{"formula": "SrLiP", "sg": "P-6m2", "xc": "r2SCAN meta-GGA", "V/N [Å^3/atom]": 22.5}
{"formula": "PtZrHfSe6", "sg": "Cm", "xc": "r2SCAN+rVV10", "V/N [Å^3/atom]": 24.1}
{"formula": "KRb3CdP2", "sg": "R3m", "xc": "r2SCAN meta-GGA", "V/N [Å^3/atom]": 39.5}
{"formula": "Ga3InCu", "sg": "P21/m", "xc": "r2SCAN+SOC", "V/N [Å^3/atom]": 17.8}
{"formula": "CrRbCl3", "sg": "C2/c", "xc": "MACE-MPA-0 (machine-learned potential)", "remark": "not the ground state", "V/N [Å^3/atom]": 28.9}
{"formula": "AgSn2Bi", "sg": "P21/m", "xc": "PET-OMAD-S (machine-learned potential)", "V/N [Å^3/atom]": 25.0}
{"formula": "Pd7Nb", "sg": "I4/mmm", "xc": "DFT (PBEsol)", "V/N [Å^3/atom]": 14.8}
{"formula": "CuIrIn4", "sg": "P4/mmm", "xc": "HSE06 hybrid DFT", "V/N [Å^3/atom]": 21.3}
{"formula": "AlPdTi", "sg": "P63/mmc", "xc": "DFT (PBEsol)", "V/N [Å^3/atom]": 14.9}
{"formula": "NiTi3", "sg": "P4/mmm", "xc": "DFT (PBEsol)", "V/N [Å^3/atom]": 14.7}
{"formula": "Fr2Sb3", "sg": "Fmmm", "xc": "DFT (PBEsol)", "V/N [Å^3/atom]": 48.7}
{"formula": "Cs2RuF2IBr3", "sg": "Fmm2", "xc": "r2SCAN meta-GGA", "V/N [Å^3/atom]": 34.5}